Computed values

r2SCAN meta-GGA predicts that hexagonal GaSiO₂ (P-6m2) has an energy of formation of -2.11 eV/atom.
r²SCAN+rVV10 gives AgBi2SbO6 (P21/c) an energy of formation of -1.29 eV/atom.